Simulation summary

Formula; Space group; Case; Functional; Average displacement of first-nearest-neighbor atoms away from the defect site [angstrom]; Maximum host-atom displacement [angstrom]
Zn7S5SeTe; R3m, no. 160; neutral Zn vacancy (VZn) (site 2 of 7), supercell size: 42 atoms; r²SCAN; -0.069; 0.343
Ag3SbSe3; R-3; neutral Sb vacancy, 28-atom cell; PBEsol; -0.053; 0.341
RuRh3Al4; Pmmm; neutral Ru vacancy, 32-atom cell; r²SCAN; -0.043; 0.057
MoNiCu; P-6m2, no. 187; neutral Mo on the Ni site (MoNi), supercell size: 36 atoms; r²SCAN; 0.055; 0.092
TlMnAsI6; P312, no. 149; neutral As on the I site (AsI), supercell size: 27 atoms; PBEsol; -0.153; 0.753
Ta2RuSi2; C2/m; neutral Si vacancy, 30-atom cell; r²SCAN; -0.084; 0.268
TiMoN; P4/nmm, no. 129; neutral N vacancy (VN), supercell size: 24 atoms; r²SCAN; 0.035; 0.161
FeCoAl; P3m1, no. 156; neutral Co vacancy (VCo) (14-fold site), supercell size: 36 atoms; r²SCAN; -0.009; 0.109